Simulation summary

Crystal	Space group	Functional	Remark	Largest local moment [Bohr magnetons]	Magnetisation μ0M [T]
LiCr2RuO6	R3	r²SCAN	the magnetic order is undecided	2.23	0.00